DFT results

With HSE06 on r²SCAN+rVV10 geometries, we obtain for polar orthorhombic HfO2 (space group Pca2_1) with 3.12% of the cations replaced by La and 3.12% by P (stress-free, one quasi-random Hf30LaPO64 cell, uniform polarization reversal through the tetragonal structure) (remark: the tetragonal structure is distorted) a calculated band gap (at the transition state) of 5.97 eV.

Calculations on a surface Hf atom (bonded to 4 F and O, and to 2 N of the adsorbate; 0.4 Å above the adsorbate-free surface's top heavy atom) beside intact adsorbed Ta(NMe2)5 on fluorinated m-HfO2(-111) slab with 18.3 F atoms per nm² of surface (coverage 0.76 per nm²) with PBEsol ΔSCF on r²SCAN+rVV10 geometries (remark: its lab check passed, but had no case like this; the surface is metastable, as it has a lower form; a bond of the surface opens; less sure for a transition metal in a compound) yield a core-level Hf 4f7/2 binding-energy shift (relative to the substrate's own line) of 0.75 eV.